{"compound": "tetragonal RuO2 (ruthenium(IV) oxide)", "space_group": "P42/mnm, no. 136", "system": "one B atom captured by the Ru monovacancy", "method": "RPBE on rescaled r²SCAN geometries", "remark": "not checked against measurements; run without spin, though r2SCAN would give the crystal moments", "log₁₀(N_vac/N_host) for a trapped B fraction of 0.5 at T = 100 °C": -31.2, "log₁₀(N_vac/N_host) for a trapped B fraction of 0.5 at T = 400 °C": -17.6, "log₁₀(N_vac/N_host) for a trapped B fraction of 0.5 at T = 800 °C": -11.3}
{"compound": "orthorhombic Mo2C (dimolybdenum carbide)", "space_group": "Pbcn, no. 60", "system": "one B atom captured by the Mo monovacancy", "method": "PBEsol on rescaled r²SCAN geometries", "remark": "not checked against measurements", "log₁₀(N_vac/N_host) for a trapped B fraction of 0.5 at T = 100 °C": -13.6, "log₁₀(N_vac/N_host) for a trapped B fraction of 0.5 at T = 400 °C": -7.9, "log₁₀(N_vac/N_host) for a trapped B fraction of 0.5 at T = 800 °C": -5.2}
{"compound": "WC", "space_group": "P-6m2", "system": "B trapped at a vacancy of W", "method": "PBEsol on rescaled r²SCAN geometries", "remark": "not checked against measurements", "log₁₀(N_vac/N_host) for a trapped B fraction of 0.5 at T = 100 °C": -25.8, "log₁₀(N_vac/N_host) for a trapped B fraction of 0.5 at T = 400 °C": -14.9, "log₁₀(N_vac/N_host) for a trapped B fraction of 0.5 at T = 800 °C": -9.9}
{"compound": "hexagonal Pd2Si (palladium silicide)", "space_group": "P-62m, no. 189", "system": "one B atom captured by the Si monovacancy, most stable of the nonequivalent Si vacancy sites", "method": "r²SCAN+rVV10 on rescaled r²SCAN geometries", "remark": "not checked against measurements; includes the vacancy's move to another kind of site", "log₁₀(N_vac/N_host) for a trapped B fraction of 0.5 at T = 100 °C": -24.4, "log₁₀(N_vac/N_host) for a trapped B fraction of 0.5 at T = 400 °C": -13.7, "log₁₀(N_vac/N_host) for a trapped B fraction of 0.5 at T = 800 °C": -8.7}